First-principles data

- glassy InGaZnO4, O atom (bonded to 1 In, 1 Ga and 1 Zn; 2.71 Å from the defect) at an O vacancy holding two H (charge 0; as two H on metals; the missing O was bonded to 1 In, 1 Ga and 1 Zn; nearest metals Ga at 1.9 Å, Zn at 2.3 Å, In at 2.5 Å, Ga at 2.8 Å and Ga at 3.1 Å): DFT (r2SCAN) (remark: such values missed their lab check; a learned potential made the glass; includes a lasting rearrangement of the glass) NQCC C_Q for ¹⁷O 5.95 MHz, asymmetry η_Q of the quadrupole coupling tensor 0.62